* YCu$_2$ deposited on diamond(001): r2SCAN interfacial energy σ 3.27 J/m^2
* Nb2Se3 on GaN(0001): r2SCAN interfacial energy σ 1.48 J/m^2